DFT results

## SiGe (space group I-4m2), (100) surface, 5.9 Å film, hydrogen-capped
GGA-PBE results
remark: doubtful: it includes the strain energy of another functional's geometry
excess energy per unit surface area vs. the bulk and free H2 molecules: 0.237 J/m^2

## hexagonal-diamond Ge, (11-20) facet, H-terminated 8.0 Å slab
LDA results
remark: doubtful: it includes the strain energy of another functional's geometry
excess energy per unit surface area vs. the bulk and free H2 molecules: 0.188 J/m^2

## 2H-CSi, (10-10) facet, H-terminated 13.4 Å slab
PET-MAD-S 1.6 (machine-learned potential) results
excess energy per unit surface area vs. the bulk and free H2 molecules: 0.086 J/m^2

## diamond cubic Si (space group Fd-3m), (001) surface, 10.9 Å film, hydrogen-capped
GGA-PBE results
remark: doubtful: it includes the strain energy of another functional's geometry
excess energy per unit surface area vs. the bulk and free H2 molecules: 0.456 J/m^2